AuCu2Zn in I4/mmm / GGA-PBEsol / lowest ω$_{opt}$(Γ) (< 0 if imaginary): 103.5 1/cm / basal-plane ρ$_e$-ph at 300 K: 3.905 μΩ-cm / 300 K lattice-scattering resistivity along c: 4.125 μΩ-cm / dimensionless electron–phonon coupling λ$_{el}$-ph: 0.251 / electron mean free path at 300 K: 19.91 nm